At the r²SCAN+rVV10 level, a 2-atom Co cluster on Si(111), with one H on each top Si atom (lowest form found, including any reaction with the surface) (remark: this method missed its lab check; an atom lies within the surface; includes the cost of raising sunken adatoms to the surface; it reacts with the surface, and a lower structure may well be missing) shows an energy gain per atom on clustering of isolated adatoms (positive if clustering is favourable) of -0.10 eV.
According to RPBE, a 3-atom Pt cluster on Ru(0001), with a full layer of H in fcc hollows (putative global minimum, including any reaction with the surface) (remark: the same calculation in r2SCAN+rVV10 missed its lab check; it reacts with the surface, and a lower structure may well be missing) has an energy gain per atom on clustering of isolated adatoms (positive if clustering is favourable) of 0.66 eV, an E/atom above the bulk metal of 0.41 eV and an average binding energy per atom of the supported cluster, free-atom reference (positive = bound) of 4.42 eV.
According to r²SCAN+rVV10, a 3-atom In cluster on hydroxylated α-Al2O3(0001), with 15.3 bridging OH per nm² (lowest form found, unreacted with the surface) (remark: this method missed its lab check) has an energy gain per atom on clustering of isolated adatoms (positive if clustering is favourable) of 0.50 eV, a dissociation energy for loss of one atom as an isolated adatom of 0.86 eV and an average binding energy per atom of the supported cluster, free-atom reference (positive = bound) of 1.49 eV.
At the r²SCAN+rVV10 level, cluster of 2 Cu atoms on Cu(100) (most stable configuration found, no reaction with the surface) (remark: this method missed its lab check) shows an energy gain per atom on clustering of isolated adatoms (positive if clustering is favourable) of 0.18 eV, a dissociation energy for loss of one atom as an isolated adatom of 0.37 eV, an E/atom above the bulk metal of 0.54 eV and an average binding energy per atom of the supported cluster, free-atom reference (positive = bound) of 3.60 eV.
According to r²SCAN+rVV10, a 2-atom Rh cluster on θ-TaN(0001), with a full layer of NH in the places of the next N (lowest form found, unreacted with the surface) (remark: this method missed its lab check; rests on an intact structure that is metastable against reacting with the surface; the program warned about an electronic state; the slab's magnetism may be an artefact; an idealized termination) has an energy gain per atom on clustering of isolated adatoms (positive if clustering is favourable) of 0.36 eV, a dissociation energy for loss of one atom as an isolated adatom of 0.72 eV, an E/atom above the bulk metal of 3.61 eV and an average binding energy per atom of the supported cluster, free-atom reference (positive = bound) of 2.18 eV.
At the RPBE level, Co_2 on TiN(111) whose next N layer is fully replaced by F (most stable configuration found, no reaction with the surface) (remark: the same calculation in r2SCAN+rVV10 missed its lab check; rests on an intact structure that is metastable against reacting with the surface; a cluster changed between flat and heaped in this method; an idealized termination) shows an energy gain per atom on clustering of isolated adatoms (positive if clustering is favourable) of 0.51 eV, a dissociation energy for loss of one atom as an isolated adatom of 1.02 eV, an E/atom above the bulk metal of 3.08 eV and an average binding energy per atom of the supported cluster, free-atom reference (positive = bound) of 1.27 eV.
According to GGA-PBEsol, a 5-atom Ag cluster on bare TaC(100) (lowest form found, unreacted with the surface) (remark: the same calculation in r2SCAN+rVV10 missed its lab check) has an energy gain per atom on clustering of isolated adatoms (positive if clustering is favourable) of 0.63 eV, a dissociation energy for loss of one atom as an isolated adatom of 0.74 eV, an E/atom above the bulk metal of 0.64 eV, an average binding energy per atom of the supported cluster, free-atom reference (positive = bound) of 2.45 eV and a fragmentation energy into adsorbed clusters of 3 and 2 atoms of 1.26 eV.
According to r²SCAN+rVV10, Cu_2 cluster on the bare WC(0001) surface with W as the outermost layer (most stable configuration found, no reaction with the surface) (remark: this method missed its lab check) has an energy gain per atom on clustering of isolated adatoms (positive if clustering is favourable) of 0.01 eV, a dissociation energy for loss of one atom as an isolated adatom of 0.01 eV, an E/atom above the bulk metal of 0.31 eV and an average binding energy per atom of the supported cluster, free-atom reference (positive = bound) of 3.83 eV.
At the r²SCAN+rVV10 level, molybdenum cluster containing 5 atoms, supported on rhodium(111) (most stable configuration found, no reaction with the surface) (remark: this method missed its lab check; the slab's magnetism may be an artefact) shows an energy gain per atom on clustering of isolated adatoms (positive if clustering is favourable) of 0.43 eV, an E/atom above the bulk metal of 1.04 eV, an average binding energy per atom of the supported cluster, free-atom reference (positive = bound) of 4.95 eV and a fragmentation energy into adsorbed clusters of 3 and 2 atoms of 1.10 eV.
At the r²SCAN+rVV10 level, Ti_5 on graphene (most stable configuration found, no reaction with the surface) (remark: this method missed its lab check) shows an energy gain per atom on clustering of isolated adatoms (positive if clustering is favourable) of 1.44 eV, a dissociation energy for loss of one atom as an isolated adatom of 2.03 eV, an E/atom above the bulk metal of 1.97 eV, an average binding energy per atom of the supported cluster, free-atom reference (positive = bound) of 2.91 eV and a fragmentation energy into adsorbed clusters of 3 and 2 atoms of 2.33 eV.
At the RPBE level, palladium cluster containing 5 atoms, supported on tungsten(110) (most stable configuration found, no reaction with the surface) (remark: the same calculation in r2SCAN+rVV10 missed its lab check) shows an energy gain per atom on clustering of isolated adatoms (positive if clustering is favourable) of 0.04 eV, a dissociation energy for loss of one atom as an isolated adatom of 0.08 eV, an average binding energy per atom of the supported cluster, free-atom reference (positive = bound) of 4.02 eV and a fragmentation energy into adsorbed clusters of 3 and 2 atoms of 0.13 eV.
According to GGA-PBEsol, tin cluster containing 4 atoms, supported on tantalum(110) (most stable configuration found, no reaction with the surface) (remark: the same calculation in r2SCAN+rVV10 missed its lab check) has an energy gain per atom on clustering of isolated adatoms (positive if clustering is favourable) of 0.36 eV, a dissociation energy for loss of one atom as an isolated adatom of 0.63 eV and a fragmentation energy into adsorbed clusters of 2 and 2 atoms of 0.70 eV.
According to RPBE, a 3-atom Pt cluster on bare tetragonal W2N(001), of the β-Mo2N type (lowest form found, unreacted with the surface) (remark: the same calculation in r2SCAN+rVV10 missed its lab check; a much lower form may have been missed; rests on an intact structure that is metastable against reacting with the surface; the surface is metastable, as it has a lower form; the flat form isn't level) has an energy gain per atom on clustering of isolated adatoms (positive if clustering is favourable) of -0.35 eV, an E/atom above the bulk metal of -0.36 eV and an average binding energy per atom of the supported cluster, free-atom reference (positive = bound) of 5.19 eV.
At the GGA-PBEsol level, molybdenum cluster containing 4 atoms, supported on aluminum(111) (most stable configuration found, no reaction with the surface) (remark: the same calculation in r2SCAN+rVV10 missed its lab check; rests on an intact structure that is metastable against reacting with the surface) shows an energy gain per atom on clustering of isolated adatoms (positive if clustering is favourable) of 1.51 eV, a dissociation energy for loss of one atom as an isolated adatom of 1.82 eV, an E/atom above the bulk metal of 1.96 eV, an average binding energy per atom of the supported cluster, free-atom reference (positive = bound) of 5.16 eV and a fragmentation energy into adsorbed clusters of 2 and 2 atoms of 1.88 eV.
At the GGA-PBEsol level, a 4-atom Rh cluster on α-cristobalite SiO2(101) with 4.9 Cl per nm² (lowest form found, unreacted with the surface) (remark: the same calculation in r2SCAN+rVV10 missed its lab check; rests on an intact structure that is metastable against reacting with the surface) shows an energy gain per atom on clustering of isolated adatoms (positive if clustering is favourable) of 1.38 eV, a dissociation energy for loss of one atom as an isolated adatom of 3.35 eV, an E/atom above the bulk metal of 3.04 eV, an average binding energy per atom of the supported cluster, free-atom reference (positive = bound) of 3.64 eV and a fragmentation energy into adsorbed clusters of 2 and 2 atoms of 3.96 eV.
According to GGA-PBEsol, a 2-atom Ir nanocluster on a single-layer 1T-SnS2 nanosheet (putative global minimum, including any reaction with the surface) (remark: the same calculation in r2SCAN+rVV10 missed its lab check; it reacts with the surface, and a lower structure may well be missing) has an energy gain per atom on clustering of isolated adatoms (positive if clustering is favourable) of 0.80 eV, an E/atom above the bulk metal of 0.81 eV and an average binding energy per atom of the supported cluster, free-atom reference (positive = bound) of 7.57 eV.
At the GGA-PBEsol level, a 4-atom Sb cluster on bare β-Mo2N(001) (lowest form found, unreacted with the surface) (remark: the same calculation in r2SCAN+rVV10 missed its lab check) shows an energy gain per atom on clustering of isolated adatoms (positive if clustering is favourable) of -0.53 eV, a dissociation energy for loss of one atom as an isolated adatom of -0.29 eV, an average binding energy per atom of the supported cluster, free-atom reference (positive = bound) of 4.39 eV and a fragmentation energy into adsorbed clusters of 2 and 2 atoms of 1.30 eV.
At the GGA-PBEsol level, a 2-atom Bi cluster on Ti(0001) (lowest form found, unreacted with the surface) (remark: the same calculation in r2SCAN+rVV10 missed its lab check; the program warned about an electronic state; the slab's magnetism may be an artefact) shows an energy gain per atom on clustering of isolated adatoms (positive if clustering is favourable) of 0.05 eV, a dissociation energy for loss of one atom as an isolated adatom of 0.10 eV and an average binding energy per atom of the supported cluster, free-atom reference (positive = bound) of 4.53 eV.
According to rev-vdW-DF2, an adsorbed rhodium cluster of 2 atoms on clean MgO(100) (most stable configuration found, no reaction with the surface) (remark: the same calculation in r2SCAN+rVV10 missed its lab check) has an energy gain per atom on clustering of isolated adatoms (positive if clustering is favourable) of 0.93 eV, a dissociation energy for loss of one atom as an isolated adatom of 1.85 eV, an E/atom above the bulk metal of 3.47 eV and an average binding energy per atom of the supported cluster, free-atom reference (positive = bound) of 2.65 eV.
At the r²SCAN+rVV10 level, Sb_6 cluster on an h-BN monolayer (most stable configuration found, no reaction with the surface) (remark: this method missed its lab check) shows an energy gain per atom on clustering of isolated adatoms (positive if clustering is favourable) of 2.16 eV, a dissociation energy for loss of one atom as an isolated adatom of 2.65 eV, an average binding energy per atom of the supported cluster, free-atom reference (positive = bound) of 2.33 eV, a fragmentation energy into adsorbed clusters of 4 and 2 atoms of 1.28 eV and a fragmentation energy into adsorbed clusters of 3 and 3 atoms of 2.63 eV.
At the GGA-PBEsol level, a 4-atom Ir nanocluster on a single-layer 1T-PtSe2 nanosheet (most stable configuration found, no reaction with the surface) (remark: the same calculation in r2SCAN+rVV10 missed its lab check; a much lower form may have been missed; rests on an intact structure that is metastable against reacting with the surface) shows an energy gain per atom on clustering of isolated adatoms (positive if clustering is favourable) of 1.79 eV, a dissociation energy for loss of one atom as an isolated adatom of 3.24 eV, an E/atom above the bulk metal of 2.83 eV, an average binding energy per atom of the supported cluster, free-atom reference (positive = bound) of 5.55 eV and a fragmentation energy into adsorbed clusters of 2 and 2 atoms of 4.24 eV.
According to GGA-PBEsol, Co6 cluster adsorbed on monolayer WS2 (most stable configuration found, no reaction with the surface) (remark: the same calculation in r2SCAN+rVV10 missed its lab check; rests on an intact structure that is metastable against reacting with the surface) has an energy gain per atom on clustering of isolated adatoms (positive if clustering is favourable) of 0.71 eV, a dissociation energy for loss of one atom as an isolated adatom of 1.34 eV, an E/atom above the bulk metal of 1.94 eV, an average binding energy per atom of the supported cluster, free-atom reference (positive = bound) of 3.88 eV, a fragmentation energy into adsorbed clusters of 4 and 2 atoms of 1.23 eV and a fragmentation energy into adsorbed clusters of 3 and 3 atoms of 1.00 eV.
According to GGA-PBEsol, an adsorbed rhodium cluster of 4 atoms on clean GaN(10-10) (most stable configuration found, no reaction with the surface) (remark: the same calculation in r2SCAN+rVV10 missed its lab check; a larger cell may hold a lower, longer shape) has an energy gain per atom on clustering of isolated adatoms (positive if clustering is favourable) of 1.01 eV, a dissociation energy for loss of one atom as an isolated adatom of 1.32 eV, an E/atom above the bulk metal of 1.90 eV, an average binding energy per atom of the supported cluster, free-atom reference (positive = bound) of 4.77 eV and a fragmentation energy into adsorbed clusters of 2 and 2 atoms of 1.00 eV.
According to r²SCAN+rVV10, ruthenium cluster containing 6 atoms, supported on molybdenum(110) (most stable configuration found, no reaction with the surface) (remark: this method missed its lab check) has an energy gain per atom on clustering of isolated adatoms (positive if clustering is favourable) of 0.08 eV, a dissociation energy for loss of one atom as an isolated adatom of 0.04 eV, an E/atom above the bulk metal of 0.38 eV, an average binding energy per atom of the supported cluster, free-atom reference (positive = bound) of 6.29 eV, a fragmentation energy into adsorbed clusters of 4 and 2 atoms of 0.18 eV and a fragmentation energy into adsorbed clusters of 3 and 3 atoms of 0.15 eV.
According to r²SCAN+rVV10, a 6-atom Al cluster on bare GaAs(110) (lowest form found, unreacted with the surface) (remark: this method missed its lab check; the flat form isn't level) has an energy gain per atom on clustering of isolated adatoms (positive if clustering is favourable) of 0.77 eV, a dissociation energy for loss of one atom as an isolated adatom of 1.11 eV, an E/atom above the bulk metal of 0.67 eV, an average binding energy per atom of the supported cluster, free-atom reference (positive = bound) of 3.07 eV, a fragmentation energy into adsorbed clusters of 4 and 2 atoms of 1.34 eV and a fragmentation energy into adsorbed clusters of 3 and 3 atoms of 1.78 eV.
According to HSE06+D3(BJ)//r²SCAN+rVV10, the Pt_n cluster (n = 2) on a clean wurtzite ZnO(10-10) slab (most stable configuration found, no reaction with the surface) (remark: the same calculation in r2SCAN+rVV10 missed its lab check) has an energy gain per atom on clustering of isolated adatoms (positive if clustering is favourable) of 0.50 eV, a dissociation energy for loss of one atom as an isolated adatom of 1.01 eV and an average binding energy per atom of the supported cluster, free-atom reference (positive = bound) of 3.28 eV.
According to RPBE, a 2-atom Ag cluster on Pt(111) (lowest form found, unreacted with the surface) (remark: the same calculation in r2SCAN+rVV10 missed its lab check) has an energy gain per atom on clustering of isolated adatoms (positive if clustering is favourable) of -0.01 eV, a dissociation energy for loss of one atom as an isolated adatom of -0.03 eV, an E/atom above the bulk metal of -0.08 eV and an average binding energy per atom of the supported cluster, free-atom reference (positive = bound) of 2.10 eV.
According to RPBE, palladium cluster containing 5 atoms, supported on cobalt(0001) (most stable configuration found, no reaction with the surface) (remark: the same calculation in r2SCAN+rVV10 missed its lab check; a larger cell may hold a lower, longer shape) has an energy gain per atom on clustering of isolated adatoms (positive if clustering is favourable) of 0.21 eV, a dissociation energy for loss of one atom as an isolated adatom of 0.39 eV, an average binding energy per atom of the supported cluster, free-atom reference (positive = bound) of 3.05 eV and a fragmentation energy into adsorbed clusters of 3 and 2 atoms of 0.35 eV.
According to r²SCAN+rVV10, an adsorbed aluminum cluster of 2 atoms on clean InP(110) (most stable configuration found, no reaction with the surface) (remark: this method missed its lab check; may include a change of the surface itself; the flat form isn't level) has an energy gain per atom on clustering of isolated adatoms (positive if clustering is favourable) of 0.12 eV and a dissociation energy for loss of one atom as an isolated adatom of 0.24 eV.
At the RPBE level, cobalt cluster containing 2 atoms, supported on iridium(111) (most stable configuration found, no reaction with the surface) (remark: the same calculation in r2SCAN+rVV10 missed its lab check) shows an energy gain per atom on clustering of isolated adatoms (positive if clustering is favourable) of 0.10 eV, a dissociation energy for loss of one atom as an isolated adatom of 0.21 eV, an E/atom above the bulk metal of 0.82 eV and an average binding energy per atom of the supported cluster, free-atom reference (positive = bound) of 3.53 eV.
At the r²SCAN+rVV10 level, a 3-atom Fe cluster on monolayer MoS2 (lowest form found, unreacted with the surface) (remark: this method missed its lab check; rests on an intact structure that is metastable against reacting with the surface) shows an energy gain per atom on clustering of isolated adatoms (positive if clustering is favourable) of 0.46 eV, a dissociation energy for loss of one atom as an isolated adatom of 1.06 eV, an E/atom above the bulk metal of 2.36 eV and an average binding energy per atom of the supported cluster, free-atom reference (positive = bound) of 2.53 eV.
At the GGA-PBEsol level, Cu4 cluster adsorbed on monolayer MoSe2 (most stable configuration found, no reaction with the surface) (remark: the same calculation in r2SCAN+rVV10 missed its lab check) shows an energy gain per atom on clustering of isolated adatoms (positive if clustering is favourable) of 0.69 eV, a dissociation energy for loss of one atom as an isolated adatom of 1.08 eV, an E/atom above the bulk metal of 1.76 eV, an average binding energy per atom of the supported cluster, free-atom reference (positive = bound) of 2.32 eV and a fragmentation energy into adsorbed clusters of 2 and 2 atoms of 1.31 eV.